DFT results

Compound, Symmetry, System, experiment, Functional, Remark, Result
NaAsCO, R-3, -, -, DFT (LDA), -, cell volume per atom 17.2 Å³ per atom
MgCd2As2, P-3m1, -, -, MACE-MPA-0 (machine-learned potential), -, G_VRH 10.37 GPa; Young's modulus (Voigt–Reuss–Hill average) 28.97 GPa; C11 73.29 GPa; C12 47.38 GPa; C13 26.88 GPa; C33 75.04 GPa
Rb2MgGeTe4, I-42m, -0.8% biaxial strain in the (100) plane, -, DFT-PBEsol, -, cell volume per atom 33.6 Å³ per atom
YRuSi, P4/nmm, -, -, PET-OMat-S (machine-learned potential), -, cell volume per atom 19.4 Å³ per atom
MgLuCu3Ag, R3m, -, -, DFT-PBEsol, -, softest optical mode frequency at q = 0 (negative if unstable) 84.37 cm⁻¹
SrCaTi2O6, Imm2, -, -, MACE-MPA-0 (machine-learned potential), without LO-TO splitting, highest optical phonon frequency at Γ 802 cm⁻¹
InAlCl6, C2, -, -, BEEF-vdW, -, softest optical mode frequency at q = 0 (negative if unstable) 78.42 cm⁻¹
Lu4Si3GeS4, I-42m, -, -, r2SCAN+SOC, -, enthalpy of formation -1.41 eV/atom
AgTlTe, P4/nmm, -, "AgTlTe (Pnma): formation enthalpy -62.8 kJ/mol (298 K, EMF)", DFT-r2SCAN, -, enthalpy of formation -0.25 eV/atom
TiNbWAg, Pmmm, on the lattice of TiNbWRu, -, AM05, -, calculated band gap 0.00 eV
Pd3Pt3GeSi2, P-6, -, -, DFT-r2SCAN, -, theoretical density 12.99 g/cm^3; mean nearest-neighbor separation 2.476 Å; a-axis length 6.487 Å; c 3.626 Å; average of the 4 shortest interatomic distances from the Pt site 2.456 Å
CuIn2AsSe2, I-4m2, +1.5% biaxial strain in the (001) plane, -, DFT-HSE06, -, cell volume per atom 26.4 Å³ per atom